{"compound": "cubic pyrochlore Ca2Ta2O7", "method": "r²SCAN, of the electrons alone, at long wavelengths", "n_max − n_min": 0.000, "index of refraction": 2.117}
{"compound": "Ti3Au2C2", "space_group": "R-3m", "method": "r²SCAN, quasi-harmonic to first order", "mean linear thermal expansion coefficient at 300 K from r2SCAN [ppm/K]": 10.0, "mean αL (r²SCAN, 300–1000 K) [ppm/K]": 11.1, "r2SCAN Grüneisen parameter γ at 300 K": 2.07, "isochoric temperature derivative of pressure at 300 K from r2SCAN [MPa/K]": 5.17, "r2SCAN a-axis CTE at 300 K [ppm/K]": 8.8, "coefficient of thermal expansion αb in the b direction at 300 K calculated with r2SCAN [ppm/K]": 8.8}
{"compound": "hexagonal TiBeB (titanium beryllium boride)", "space_group": "No. 194", "method": "r2SCAN", "atomic volume [Å^3/atom]": 9.7}
{"compound": "hexagonal InAlS3 (indium aluminum sulfide)", "space_group": "No. 169", "system": "(10-10) slab", "method": "r2SCAN", "surface energy per unit area [J m-2]": 0.46}
{"compound": "tetragonal La2BeAl2O7 (lanthanum beryllium aluminum oxide)", "space_group": "No. 113", "system": "(2 1 1) slab", "method": "r2SCAN", "surface energy per unit area [J m-2]": 1.32}
{"compound": "tetragonal CaCuN (calcium copper nitride)", "space_group": "No. 131", "method": "r2SCAN", "atomic volume [Å^3/atom]": 15.1}
{"compound": "TaAu2", "space_group": "Immm", "system": "(100) surface", "method": "r2SCAN", "surface energy per unit area [J m-2]": 1.46}
{"compound": "L21 ScCo2Ge", "method": "r2SCAN", "maximum local magnetic moment [Bohr magnetons]": 1.15, "magnetization [T]": 0.00, "abs((N_↑ − N_↓)/(N_↑ + N_↓)) at EF [%]": 0.00, "energy of the lowest non-ferromagnetic order relative to the ferromagnetic state [meV per magnetic atom]": -31.3}